r2SCAN's bands fitted to HSE06's (with spin-orbit coupling) gives LiMoO2 (space group P-1) a band gap of the bands used, in HSE06 with spin-orbit coupling of 1.56 eV.

r2SCAN's bands fitted to HSE06's (with spin-orbit coupling) gives KInSb4 (space group Fdd2) (temperature: 300, bands: hse06, carriers: electrons, doping: 19) a band gap of the bands used, in HSE06 with spin-orbit coupling of 0.43 eV.

r2SCAN's bands fitted to HSE06's (with spin-orbit coupling) gives ScInSe2 (space group R-3m) (temperature: 300, bands: hse06, carriers: electrons, doping: 19) a band gap of the bands used, in HSE06 with spin-orbit coupling of 0.44 eV.

r2SCAN's bands fitted to HSE06's (with spin-orbit coupling) predicts that PbSn3Se4 (space group P21/m) (temperature: 900, bands: hse06, carriers: electrons, doping: 19) has a band gap of the bands used, in HSE06 with spin-orbit coupling of 1.01 eV.

r2SCAN's bands fitted to HSE06's (with spin-orbit coupling) predicts that CuGaTeSe (space group Cc) (temperature: 600, bands: hse06, carriers: holes, doping: 19) has a band gap of the bands used, in HSE06 with spin-orbit coupling of 1.26 eV.

r2SCAN's bands fitted to HSE06's (with spin-orbit coupling) gives Au2SbAsTe2 (space group Cc) (temperature: 600, bands: hse06, carriers: holes, doping: 19) a band gap of the bands used, in HSE06 with spin-orbit coupling of 0.43 eV.

r2SCAN's bands fitted to HSE06's (with spin-orbit coupling) predicts that chalcopyrite AgInTe2 (temperature: 600, bands: hse06, carriers: holes, doping: 19) has a band gap of the bands used, in HSE06 with spin-orbit coupling of 0.75 eV.

r2SCAN's bands fitted to HSE06's (with spin-orbit coupling) predicts that NaBaBi (space group P-62m) has a band gap of the bands used, in HSE06 with spin-orbit coupling of 0.47 eV.

r2SCAN's bands fitted to HSE06's (with spin-orbit coupling) predicts that Na2In2Bi2Sb5As (space group P21/m) (temperature: 600, bands: hse06, carriers: electrons, doping: 19) has a band gap of the bands used, in HSE06 with spin-orbit coupling of 0.47 eV.

r2SCAN's bands fitted to HSE06's (with spin-orbit coupling) gives KInSb3P (space group P21/m) a band gap of the bands used, in HSE06 with spin-orbit coupling of 0.91 eV.

r2SCAN's bands fitted to HSE06's (with spin-orbit coupling) gives Sr4Sb2Se (space group I-42d) (temperature: 300, bands: hse06, carriers: electrons, doping: 19) a band gap of the bands used, in HSE06 with spin-orbit coupling of 1.57 eV.

r2SCAN's bands fitted to HSE06's (with spin-orbit coupling) gives Ba3GaN3 (space group P21/c) (temperature: 900, bands: hse06, carriers: electrons, doping: 19) a band gap of the bands used, in HSE06 with spin-orbit coupling of 2.40 eV.

r2SCAN's bands fitted to HSE06's (with spin-orbit coupling) predicts that Mg2GeSe4 (space group Pnma) has a band gap of the bands used, in HSE06 with spin-orbit coupling of 2.30 eV.

r2SCAN's bands fitted to HSE06's (with spin-orbit coupling) gives Zn2SbAs (space group Pca21) (temperature: 600, bands: hse06, carriers: holes, doping: 19) a band gap of the bands used, in HSE06 with spin-orbit coupling of 0.47 eV.

r2SCAN's bands fitted to HSE06's (with spin-orbit coupling) predicts that SbTe2 (space group C2/m) (temperature: 900, bands: hse06, carriers: electrons, doping: 19) has a band gap of the bands used, in HSE06 with spin-orbit coupling of 0.48 eV.

r2SCAN's bands fitted to HSE06's (with spin-orbit coupling) predicts that BaCu2TiTe4 (space group P3121) (temperature: 600, bands: hse06, carriers: electrons, doping: 19) has a band gap of the bands used, in HSE06 with spin-orbit coupling of 1.52 eV.

r2SCAN's bands fitted to HSE06's (with spin-orbit coupling) gives CuHg2AlTe4 (space group Pmn21) a band gap of the bands used, in HSE06 with spin-orbit coupling of 0.80 eV.

r2SCAN's bands fitted to HSE06's (with spin-orbit coupling) gives Al2BiAs (space group I-42d) a band gap of the bands used, in HSE06 with spin-orbit coupling of 1.14 eV.

r2SCAN's bands fitted to HSE06's (with spin-orbit coupling) predicts that Y2GeI2 (space group R-3m) (temperature: 900, bands: hse06, carriers: electrons, doping: 19) has a band gap of the bands used, in HSE06 with spin-orbit coupling of 0.47 eV.

r2SCAN's bands fitted to HSE06's (with spin-orbit coupling) gives GaPON2 (space group P21) (temperature: 300, bands: hse06, carriers: electrons, doping: 19) a band gap of the bands used, in HSE06 with spin-orbit coupling of 5.65 eV.

r2SCAN's bands fitted to HSE06's (with spin-orbit coupling) predicts that BaAgScTe3 (space group Pnma) (temperature: 600, bands: hse06, carriers: electrons, doping: 19) has a band gap of the bands used, in HSE06 with spin-orbit coupling of 0.91 eV.

r2SCAN's bands fitted to HSE06's (with spin-orbit coupling) gives As2Te3 (space group Pnn2) (temperature: 300, bands: hse06, carriers: holes, doping: 19) a band gap of the bands used, in HSE06 with spin-orbit coupling of 0.90 eV.

r2SCAN's bands fitted to HSE06's (with spin-orbit coupling) predicts that CdSb2Te4 (space group R-3m) (temperature: 600, bands: hse06, carriers: holes, doping: 19) has a band gap of the bands used, in HSE06 with spin-orbit coupling of 0.40 eV.

r2SCAN's bands fitted to HSE06's (with spin-orbit coupling) gives Ag2InGaTe4 (space group I-4) (temperature: 900, bands: hse06, carriers: electrons, doping: 19) a band gap of the bands used, in HSE06 with spin-orbit coupling of 0.93 eV.